Calculated properties

formula; symmetry; system; method; result
platinum disulfide (PtS₂); P-3m1, No. 164; iron interstitial (Feᵢ); the study of a defect (r2SCAN+rVV10, against HSE06's band edges); "defect formation energy E_f (E_F at midgap, most favorable chemical potentials) 1.63 eV; interstitial formation energy at mid-gap (elemental reference) 0.51 eV"
SrEr₂Se₄; P2/m, No. 10; -; the study of doping limits (r2SCAN+rVV10, against HSE06's band edges); "Fermi-level limit for hole doping, measured upward from the top of the valence band 0.64 eV; CBM energy minus n-type Fermi-level pinning energy -0.47 eV"
tetragonal tungsten disilicide; I4/mmm, No. 139; -; DFT (r2SCAN); "elongation of the Wulff shape 1.15; flatness of the equilibrium crystal shape 1; area fraction of the dominant facet family in the Wulff shape 42 %; surface energy weighted by Wulff facet area fractions 2.43 J m⁻²; E_form (5 nm NP) -0.056 eV atom⁻¹; degree of sphericity of the equilibrium crystal habit 0.96"
Hf3OsCu2; P4/mmm; -; DFT (r2SCAN); V/N 16.9 Å^3/atom
Sc₅WRu₆; Cmmm, No. 65; -; DFT (r2SCAN); net magnetization 0.00 μB/atom
Fe₁₃Ir₃; P4/mmm, No. 123; -; DFT (r2SCAN); "elongation of the Wulff shape 1; flatness of the equilibrium crystal shape 1; surface energy weighted by Wulff facet area fractions 2.625 J m⁻²; E_form (5 nm NP) 0.118 eV atom⁻¹; degree of sphericity of the equilibrium crystal habit 0.98"
YPd₃S₄; Pm-3n, No. 223; -; DFT (r2SCAN); "rigidity modulus 29 GPa; Young's modulus 80 GPa"
orthorhombic palladium diselenide; Pbca, No. 61; -; DFT (r2SCAN); net magnetization 0.00 μB/atom